La2NiO4 (I4/mmm) / r2SCAN / elongation of the equilibrium shape 1.27 / flatness of the equilibrium shape 1 / share of the equilibrium shape on its main form of face 41 % / mean surface energy of the equilibrium shape 1.07 J/m² / formation energy of a 5 nm particle -2.852 eV per atom / sphericity of the equilibrium shape 0.94